Calculated properties

a-InGaZnO4 (cooling rate 3 K/ps), In atom (bonded to 5 O; 3.92 Å from the defect) at an O vacancy holding one H (charge +1; as H on metal; the missing O was bonded to 2 In and 1 Zn; nearest metals Zn at 1.8 Å, In at 2.1 Å, In at 2.1 Å, Ga at 3.3 Å and Zn at 3.5 Å) by r²SCAN (remark: such values missed their lab check, which had only other elements; a learned potential made the glass) => ¹¹⁵In quadrupole coupling C_Q (eQV_zz/h) 104 MHz, quadrupolar asymmetry 0.27
amorphous In-Ga-Zn oxide (In:Ga:Zn = 2:2:1), In atom (neighbours O at 2.09, 2.10 and 2.17 Å; H at 1.75 Å; nearest metal In at 3.42 Å; 1.75 Å from the defect) at interstitial H (charge -1; as H on metal; nearest metals In at 1.7 Å, In at 3.1 Å, In at 3.2 Å, Ga at 3.4 Å and Ga at 3.5 Å) by LAK on r2SCAN geometries (remark: such values missed their lab check, which had only other elements; a learned potential made the glass; usually not the lowest form at this charge; includes a lasting rearrangement of the glass) => ¹¹⁵In quadrupole coupling C_Q (eQV_zz/h) -323 MHz, quadrupolar asymmetry 0.82
amorphous mixed oxide of indium, gallium and zinc in the atomic proportions 4:1:1, In atom (bonded to 6 O; 3.83 Å from the defect) at an O vacancy holding one H (charge +1; as H on metal; the missing O was bonded to 2 In, 1 Ga and 1 Zn; nearest metals In at 2.1 Å, Ga at 2.1 Å, In at 2.2 Å, Zn at 2.4 Å and Zn at 3.4 Å) by LAK on r2SCAN geometries (remark: such values missed their lab check, which had only other elements; a learned potential made the glass; the sign means little, as η is near 1) => ¹¹⁵In quadrupole coupling C_Q (eQV_zz/h) 211 MHz
glassy In2O3, In atom (neighbours O at 2.06, 2.14 and 2.17 Å; H at 1.78 and 2.20 Å; nearest metal In at 3.35 Å; 1.78 Å from the defect) at an O vacancy holding two H (charge 0; as two H on metals; the missing O was bonded to 4 In; nearest metals In at 2.0 Å, In at 2.1 Å, In at 2.9 Å, In at 3.2 Å and In at 3.6 Å) by HSE06 on r2SCAN geometries (remark: such values missed their lab check, which had only other elements; a learned potential made the glass; the structure isn't a minimum in HSE06) => ¹¹⁵In quadrupole coupling C_Q (eQV_zz/h) 221 MHz, quadrupolar asymmetry 0.65
indium gallium oxide (amorphous, 1 In per 1 Ga), In atom (with a share of the trapped electrons; neighbours O at 2.10, 2.13, 2.28, 2.28 and 2.40 Å; nearest metal Ga at 2.76 Å; 1.99 Å from the defect) at an O vacancy (charge 0; the missing O was bonded to 3 In and 1 Ga; nearest metals Ga at 1.7 Å, In at 2.0 Å, In at 2.5 Å, In at 2.7 Å and In at 3.2 Å) by HSE06 on r2SCAN geometries (remark: such values missed their lab check, which had only other elements; a learned potential made the glass; it may ionize in a larger cell; the sign means little, as η is near 1) => ¹¹⁵In quadrupole coupling C_Q (eQV_zz/h) -280 MHz, quadrupolar asymmetry 0.95
amorphous In-Ga-Zn oxide (In:Ga:Zn = 10:1:1), In atom (bonded to 5 O and 1 H; to 6 O without the defect; 2.12 Å from the defect) at an O vacancy holding one H (charge +1; as H on metal; the missing O was bonded to 3 In; nearest metals In at 2.1 Å, In at 2.2 Å, In at 2.3 Å, In at 3.5 Å and In at 3.8 Å) by LAK on r2SCAN geometries (remark: such values missed their lab check, which had only other elements; a learned potential made the glass) => ¹¹⁵In quadrupole coupling C_Q (eQV_zz/h) -84 MHz
amorphous mixed oxide of indium, gallium and zinc in the atomic proportions 2:3:1, In atom (bonded to 5 O at 2.07 to 2.28 Å), quenched structure 2, no defects by LAK on r2SCAN geometries (remark: such values missed their lab check, which had only other elements; a learned potential made the glass) => ¹¹⁵In quadrupole coupling C_Q (eQV_zz/h) 232 MHz
amorphous mixed oxide of indium, gallium and zinc in the atomic proportions 3:1:2, In atom (bonded to 5 O; 3.78 Å from the defect) at an O vacancy (charge 0; the missing O was bonded to 1 In and 3 Zn; nearest metals In at 1.7 Å, Zn at 2.0 Å, Zn at 2.3 Å, Zn at 2.5 Å and Zn at 3.4 Å) by HSE06 on r2SCAN geometries (remark: such values missed their lab check, which had only other elements; a learned potential made the glass; it may ionize in a larger cell) => ¹¹⁵In quadrupole coupling C_Q (eQV_zz/h) 173 MHz
amorphous mixed oxide of indium, gallium and zinc in the atomic proportions 2:1:3, In atom (bonded to 5 O; 2.85 Å from the defect) at interstitial H (charge +1; as a hydroxyl; nearest metals Zn at 2.4 Å, Zn at 2.4 Å, In at 2.7 Å, In at 2.8 Å and In at 2.8 Å) by LAK on r2SCAN geometries (remark: such values missed their lab check, which had only other elements; a learned potential made the glass) => ¹¹⁵In quadrupole coupling C_Q (eQV_zz/h) -237 MHz
amorphous mixed oxide of indium, gallium and zinc in the atomic proportions 4:2:3, In atom (bonded to 5 O at 2.09 to 2.24 Å), quenched structure 4, no defects by r²SCAN (remark: such values missed their lab check, which had only other elements; a learned potential made the glass) => ¹¹⁵In quadrupole coupling C_Q (eQV_zz/h) 228 MHz, quadrupolar asymmetry 0.89
amorphous In-Ga oxide (In:Ga = 3:1), In atom (bonded to 5 O; to 6 O without the defect; 2.31 Å from the defect) at an O vacancy holding one H (charge +1; as H on metal; the missing O was bonded to 4 In; nearest metals In at 2.1 Å, In at 2.2 Å, In at 2.3 Å, In at 3.0 Å and Ga at 3.3 Å) by LAK on r2SCAN geometries (remark: such values missed their lab check, which had only other elements; a learned potential made the glass; the sign means little, as η is near 1) => ¹¹⁵In quadrupole coupling C_Q (eQV_zz/h) 130 MHz
indium zinc oxide (amorphous, 1 In per 2 Zn), In atom (bonded to 6 O; 3.59 Å from the defect) at interstitial H (charge -1; as a hydroxyl; nearest metals In at 2.6 Å, Zn at 2.7 Å, In at 2.8 Å, Zn at 2.8 Å and Zn at 2.9 Å) by HSE06 on r2SCAN geometries (remark: such values missed their lab check, which had only other elements; a learned potential made the glass; metals trap two of the electrons, and in HSE06 such forms are almost never as stable as charge +1; includes a lasting rearrangement of the glass) => ¹¹⁵In quadrupole coupling C_Q (eQV_zz/h) 300 MHz